- GeTe in P6$_3$/mmc: PET-OMat-S (machine-learned potential) (remark: doubtful: it includes the strain energy of another functional's geometry) energy relative to the rock-salt phase 39.74 meV per atom